Pt5Se9Te [P3m1], neutral Se vacancy (site 2 of 9), 60-atom cell by r2SCAN+D3(BJ) → mean outward shift of the defect site's first shell of neighbours 0.059 Å, largest shift of a host atom 0.117 Å
trigonal Ta2WSe2Te4 [P3m1, No. 156], neutral Ta vacancy defect (site 1 of 2), calculated in a cell of 36 atoms by r2SCAN+rVV10 → mean outward shift of the defect site's first shell of neighbours 0.032 Å, largest shift of a host atom 0.146 Å
CoCuO3 [R-3], neutral Co-on-Cu antisite, 40-atom cell by r²SCAN → mean outward shift of the defect site's first shell of neighbours -0.075 Å, largest shift of a host atom 0.087 Å
orthorhombic EuI2 [Pbca, No. 61], neutral Eu vacancy defect, calculated in a cell of 24 atoms by GGA-PBEsol → mean outward shift of the defect site's first shell of neighbours 0.051 Å, largest shift of a host atom 0.195 Å
Sn5Ge8Si [Cm], neutral Ge vacancy (site 1 of 8), 42-atom cell by GGA-PBEsol → mean outward shift of the defect site's first shell of neighbours -0.452 Å, largest shift of a host atom 0.500 Å
cubic Sc2Rh6B [Fm-3m, No. 225], neutral Rh vacancy defect, calculated in a cell of 36 atoms by r²SCAN → mean outward shift of the defect site's first shell of neighbours -0.246 Å, largest shift of a host atom 0.246 Å
tetragonal GeSiO4 [P-421m, No. 113], neutral O vacancy defect (next to 2 Ge and 1 Si), calculated in a cell of 24 atoms by r²SCAN → mean outward shift of the defect site's first shell of neighbours -0.170 Å, largest shift of a host atom 0.601 Å
tetragonal LiSrP [P4/nmm, No. 129], neutral Li vacancy defect, calculated in a cell of 24 atoms by r²SCAN → mean outward shift of the defect site's first shell of neighbours 0.067 Å, largest shift of a host atom 0.170 Å
tetragonal Ta2Ge [I4/mcm, No. 140], neutral Ge vacancy defect, calculated in a cell of 24 atoms by r²SCAN → mean outward shift of the defect site's first shell of neighbours -0.110 Å, largest shift of a host atom 0.141 Å
trigonal ZrTiN2 [P-3m1, No. 164], neutral antisite Ti on the Zr sublattice (site 2 of 2), calculated in a cell of 48 atoms by r²SCAN → mean outward shift of the defect site's first shell of neighbours -0.060 Å, largest shift of a host atom 0.062 Å
monoclinic Nb2V5Mo5 [C2/m, No. 12], neutral vanadium vacancy defect (next to 6 Mo, 4 Nb and 4 V), calculated in a cell of 36 atoms by r²SCAN → mean outward shift of the defect site's first shell of neighbours -0.010 Å, largest shift of a host atom 0.045 Å
rhombohedral RbK2Ag3Sb2 [R-3m, No. 166], neutral Rb vacancy defect, calculated in a cell of 32 atoms by r²SCAN → mean outward shift of the defect site's first shell of neighbours -0.025 Å, largest shift of a host atom 0.214 Å
monoclinic Hf3TaS4Se4 [Cm, No. 8], neutral Se vacancy defect (site 1 of 4), calculated in a cell of 24 atoms by r2SCAN+D3(BJ) → mean outward shift of the defect site's first shell of neighbours -0.023 Å, largest shift of a host atom 0.069 Å
monoclinic Pd3Ni2 [C2/c, No. 15], neutral Pd vacancy defect (next to 6 Ni and 6 Pd), calculated in a cell of 30 atoms by GGA-PBEsol → mean outward shift of the defect site's first shell of neighbours -0.055 Å, largest shift of a host atom 0.138 Å
ScIn4AlN6 [C2], neutral Al-on-In antisite (site 4 of 4), 36-atom cell by r²SCAN → mean outward shift of the defect site's first shell of neighbours -0.210 Å, largest shift of a host atom 0.217 Å
trigonal SnPt2S2Se4 [P3m1, No. 156], neutral Se vacancy defect (site 2 of 4), calculated in a cell of 36 atoms by r2SCAN+D3(BJ) → mean outward shift of the defect site's first shell of neighbours 0.048 Å, largest shift of a host atom 0.072 Å
hexagonal W2Fe3P [P63/mmc, No. 194], neutral P vacancy defect, calculated in a cell of 36 atoms by r²SCAN → mean outward shift of the defect site's first shell of neighbours -0.087 Å, largest shift of a host atom 0.101 Å
Mg2CdZnO4 [P4/mmm], neutral Zn vacancy, 32-atom cell by r²SCAN → mean outward shift of the defect site's first shell of neighbours 0.217 Å, largest shift of a host atom 0.370 Å
hexagonal BaCaGa2Si2 [P63/mmc, No. 194], neutral Ba vacancy defect, calculated in a cell of 36 atoms by r²SCAN → mean outward shift of the defect site's first shell of neighbours 0.038 Å, largest shift of a host atom 0.071 Å
rhombohedral SiGe [R3m, No. 160], neutral antisite Si on the Ge sublattice (site 4 of 8), calculated in a cell of 48 atoms by r²SCAN → mean outward shift of the defect site's first shell of neighbours -0.034 Å, largest shift of a host atom 0.035 Å
tetragonal MoPt2Ag [P4/mmm, No. 123], neutral Ag vacancy defect, calculated in a cell of 32 atoms by r²SCAN → mean outward shift of the defect site's first shell of neighbours -0.046 Å, largest shift of a host atom 0.141 Å
orthorhombic Ti5In6 [Immm, No. 71], neutral Ti vacancy defect (site 2 of 3), calculated in a cell of 33 atoms by r²SCAN → mean outward shift of the defect site's first shell of neighbours -0.118 Å, largest shift of a host atom 0.433 Å
tetragonal PtAg5 [P4/mmm, No. 123], neutral Ag vacancy defect (site 2 of 3), calculated in a cell of 24 atoms by r²SCAN → mean outward shift of the defect site's first shell of neighbours -0.021 Å, largest shift of a host atom 0.039 Å
tetragonal MoCrPt14 [P4/mmm, No. 123], neutral antisite Cr on the Pt sublattice (site 1 of 5), calculated in a cell of 32 atoms by r²SCAN → mean outward shift of the defect site's first shell of neighbours -0.029 Å, largest shift of a host atom 0.034 Å
monoclinic BaCaGeS4 [P21/m, No. 11], neutral antisite Ge on the Ca sublattice, calculated in a cell of 56 atoms by r²SCAN → mean outward shift of the defect site's first shell of neighbours 0.031 Å, largest shift of a host atom 0.397 Å
Ge3Si [Pm], neutral Si vacancy (site 4 of 4), 64-atom cell by r²SCAN → mean outward shift of the defect site's first shell of neighbours -0.273 Å, largest shift of a host atom 0.391 Å
TaIrO4 [C2/m], neutral Ta vacancy, 48-atom cell by r²SCAN → mean outward shift of the defect site's first shell of neighbours 0.201 Å, largest shift of a host atom 0.248 Å
monoclinic SrTeO4 [C2/c, No. 15], neutral antisite Sr on the Te sublattice, calculated in a cell of 24 atoms by HSE → mean outward shift of the defect site's first shell of neighbours 0.402 Å, largest shift of a host atom 0.832 Å
NaTl2AlF6 [Fm-3m], neutral Al vacancy, 40-atom cell by HSE → mean outward shift of the defect site's first shell of neighbours 0.355 Å, largest shift of a host atom 1.120 Å
orthorhombic W4MoSi10 [Immm, No. 71], neutral antisite Mo on the W sublattice (site 1 of 2), calculated in a cell of 30 atoms by r²SCAN → mean outward shift of the defect site's first shell of neighbours -0.002 Å, largest shift of a host atom 0.003 Å
cubic Rh2CuGe [Fm-3m, No. 225], neutral Ge vacancy defect, calculated in a cell of 32 atoms by r²SCAN → mean outward shift of the defect site's first shell of neighbours 0.033 Å, largest shift of a host atom 0.071 Å
TaW4Ir5 [P4/mmm], neutral W vacancy (site 2 of 2), 40-atom cell by r²SCAN → mean outward shift of the defect site's first shell of neighbours -0.037 Å, largest shift of a host atom 0.124 Å